Computed values

Formula  System  Theory  Remark  Ionic polarization calculated from formal charges [μC cm⁻²]
rutile TiO$_2$ codoped with 1 Be_Ti and 1 W_Ti per 16 f.u.  most stable of the configurations tested, unstressed P1 structure, axes as in ideal rutile with a ≤ b  r²SCAN+rVV10  not checked against measurements; the rutile cell is partly reconstructed; the rutile cell can't hold a distortion that may lower it; the cell is polar, so this may be a frozen ferroelectric's response; undoped rutile TiO2 comes out much too soft; includes local shifts around the defects  15.1